With harmonic transition-state theory on optB88-vdW//rev-vdW-DF2, we obtain for the reaction Ru(EtCp)* → Ru* + (EtCp)* on Ru(10-15) (remark: the same calculation in rev-vdW-DF2 missed its lab check on barriers; an adsorbate's ring lies on the surface, and has nearly left its metal) a log10 of the forward rate coefficient in s⁻¹ at 200 °C of 2.2, a log10 of the forward rate coefficient in s⁻¹ at 300 °C of 4.1 and a log10 of the forward rate coefficient in s⁻¹ at 400 °C of 5.5.